Formula  Symmetry  System  Method  Remark  Result
hexagonal Ti4AgGaC2  P-6m2, No. 187  -  DFT-r2SCAN  metallic, and in good metals electrons carry most of the heat  Debye mean of the sound speeds 4.01 km/s; highest sound speed in any direction 7.18 km/s; lowest sound speed in any direction 2.84 km/s; acoustic impedance of a polycrystal 38.0 MRayl; least lattice thermal conductivity at 300 K by Cahill's model 1.12 W/(m K)
La2Al7  C2/m  (11-2) surface  DFT-r2SCAN  -  work function 3.72 eV